HSE06 hybrid DFT gives oxygen vacancy (V_O) in the vicinity of the SiO2/Si(111) interface (distance to interface 2 = 2.5 Å, in a-SiO2, Si coordination number 2) (remark: one site in one model) a total spin magnetization in charge state +1 of 1 μB, a shortest Si-Si distance across the vacancy in charge state +1 of 3.69 Å and a largest atomic Hirshfeld spin population, on Si, charge state +1 of 0.64 μB.
DD-PBE0 gives interstitial O in amorphous In-Ga oxide (In:Ga = 1:1) (at a site where it rests at charge 0 as a peroxide ion, with O bonded to In at 2.17 Å, In at 2.19 Å, and O bonded to Ga at 1.96 Å, Ga at 2.20 Å, In at 2.29 Å, Fermi level at the conduction band minimum, against ½O2) (remark: a learned potential made the glass; not checked against measurements, and a related check on crystals missed; a single hole may be bound too weakly; one site in one model) a defect formation energy E^f[X^q] for q = -1 of 0.22 eV.
HISS predicts that H interstitial in amorphous In-Ga-Zn-O (In:Ga:Zn = 1:2:1) (sample #7 (171 atoms), Fermi level at the CBM, relative to ½H2) (remark: a learned potential made the glass; not checked against measurements) has a defect formation energy at the lowest-energy site, q = +1 of -0.35 eV and a lowest formation energy over sites at charge -1, considering only hydride configurations at -1 of -0.06 eV.
RPBE//r²SCAN+rVV10 predicts that the reaction O-H* + (O)2Hf(NMe2)2* → (O)3Hf(NMe2)* + HNMe2 (later ligand exchange; following O-H* + Hf(NMe2)4 → O-Hf(NMe2)3* + HNMe2 and then O-H* + O-Hf(NMe2)3* → (O)2Hf(NMe2)2* + HNMe2; the grafted Hf is bonded to four O of the surface) on hydroxylated monoclinic HfO2(-111), with 2.3 terminal OH and 2.3 bridging OH per nm² (1.31 nm² cell) (remark: not checked against measurements; may be largely strain; the initial surface has a lower form) has a reaction energy to the separated products of 1.07 eV and a reaction energy with products still adsorbed of 0.05 eV.
HSE06 hybrid DFT predicts that a P–P defect pair (PSi–PC) in 4H-SiC (ground-state configuration in each charge state) (remark: the pair may not be bound; not checked against measurements) has a (+2/0) charge transition level above the VBM of 2.46 eV, a ∂(ε(+2/0) − E_VBM)/∂P of 5 meV/GPa and a pressure dependence of the (+2/0) level depth below E_C, d(E_C − E_T)/dP of -3 meV/GPa.
PBEsol on rescaled r²SCAN geometries gives a free-standing [100] nanowire (d = 0.46 nm) of MoSi2 (I4/mmm) (longitudinal transport at 300 K, one 4-atom Mo2Si2 unit per period) (remark: not checked against measurements; functionals differ widely on its moments) a ballistic conductance G_b with E_F shifted by -0.2 eV of 3.11 G₀, a ballistic conductance G_b with E_F shifted by -0.1 eV of 3.01 G₀, a ballistic conductance G_b with E_F shifted by +0.1 eV of 3.22 G₀ and a ballistic conductance G_b with E_F shifted by +0.2 eV of 3.98 G₀.
r²SCAN+rVV10 predicts that BuOH adsorbed on amorphous SiO2 with 4.1 Si-CH3 per nm² (intact molecule, surface coverage 0.69 nm^-2) (remark: one small patch, and a learned potential made the glass) has a sum of the net atomic Bader charges over the adsorbate of 0.01 e and a VL shift upon adsorption of 0.08 eV.
r²SCAN-D4//ωB97X-D3(BJ) gives the gas-phase dissociation AlMe(OtBu) → AlMe + OtBu (remark: not checked against measurements) a BDE at 0 K of 3.58 eV.
HSE06 on r²SCAN geometries gives an O atom (bonded to 2 In and 2 Zn; 3.91 Å from the defect) at an O vacancy holding one H (charge -1; as H on metal; the missing O was bonded to 1 In and 3 Zn; nearest metals Zn at 1.5 Å, Zn at 1.7 Å, Zn at 1.8 Å, Zn at 2.6 Å and Zn at 2.9 Å) in amorphous In-Zn-O with In:Zn = 1:3 (remark: such values missed their lab check; a learned potential made the glass; metals trap two of the electrons, and in HSE06 such forms are almost never as stable as charge +1; the sign means little, as η is near 1) a C_Q(¹⁷O) of -2.23 MHz.
PBEsol on r²SCAN geometries gives one excess Zn atom in amorphous carbon hydrogenated to 36 at.% H (E_F at midgap) (remark: not checked against measurements; the glass is a bond-switching model; no lower charge was tried) a stable charge state q of 0.00 e.
r2SCAN meta-GGA gives Ta at an W site in a-W2N (average over sites) (remark: a learned potential made the glass) a net atomic charge of Ta from Bader analysis of 0.96 e, a Ta Bader volume of 14.3 Å^3, an atomic magnetic moment of Ta of 0.0 μB and a d_min(Ta–X), X = any neighbouring atom of 2.38 Å.
PBE0-D3(BJ)/SMD//B3LYP-D4 predicts that the aqueous cleavage of the Si-Si bond of SiH2(OH)-Si(GeH3)3 (a cluster model of SiGe) by OH⁻ (3 further explicit waters, etchant at 1 mol/L, associative path) (remark: this method missed its lab check; in ωB97M-V/SMD it lies below a neighboring minimum, so is no barrier from that side) has a G_rel of the second TS (Si–Si bond rupture, 25 °C, zero at the isolated reactants) of 16.2 kJ mol⁻¹.